Computed values

[MACE-MPA-0 (machine-learned potential)] EuNi4Sb2 (P42/mnm): lowest optical phonon at the zone centre (negative if imaginary) = 60.19 cm⁻¹
[GGA-PBEsol] Mo3Te4 (R-3), +2% uniaxial strain along [0001]: calculated band gap = 0.00 eV [observed: unstrained Mo3Te4 (hR15, R-3): band gap = 0 eV (a metal, no gap)]